[HSE06, with r2SCAN's spin-orbit correction] beta-PbTeO3: computed band gap in the photodiode = 3.62 eV
[r2SCAN+rVV10] Ba2S3 (barium sulfide) [I41md]: net moment = 0.00 μB per atom
[phonons at Γ and the response to a field (r2SCAN+rVV10)] Ag2CdSiTe4 [I-4]: static permittivity, as AMSET was given it = 11.2, polar phonon's effective energy = 18 meV
[AMSET (on r2SCAN's bands)] Ba3Si2B6O16 [P-1]: mobility of electrons in the photodiode = 15.6 cm²/(V s), mobility of holes in the photodiode = 0.3 cm²/(V s)